compound	space group	functional	computed least direct gap [eV]	computed band gap with spin-orbit coupling [eV]	computed least direct gap with spin-orbit coupling [eV]
BiCoSe	#198	HSE06	0.94	0.65	0.84